Calculated properties

Formula & Symmetry & Theory & Remark & Energy of formation [eV/atom] & expt. \\
\hline
TiNbSi2 & Immm & PBEsol & - & -0.54 & - \\
Sr$_2$SeS$_2$ & C2/m & r2SCAN & - & -1.85 & - \\
Zr$_3$CN & R$\bar{3}$ & SOGGA & - & -1.15 & - \\
AlYSc$_4$N$_6$ & Amm2 & r2SCAN & - & -1.90 & - \\
WTa$_3$O$_6$ & R3 & r2SCAN+D3(BJ)-ATM & - & -2.10 & - \\
Au$_5$Rh$_3$Ti$_4$ & C2/m & HSE06 & - & -0.45 & - \\
NbNi & P4/mmm & RPA@r2SCAN & - & -0.14 & NbNi (phase not stated): formation enthalpy = -45.2 kJ/mol \\
Al$_2$Ni & Fm$\bar{3}$m & PBEsol & - & -0.44 & - \\
Sn$_2$Si$_3$Se$_6$ & C2 & rVV10 & doubtful: it includes the strain energy of another functional's geometry & -0.13 & - \\
CuAgBa$_2$Te$_2$F$_2$ & P$\bar{4}$m2 & SevenNet-l3i5 (machine-learned potential) & - & -1.96 & - \\
Cd$_3$Mg$_3$SeTe$_5$ & P3m1 & vdW-DF2 & - & -0.78 & - \\
ordered YScSe$_{0.5}$S$_{1.5}$ & Pm & r2SCAN & - & -2.10 & - \\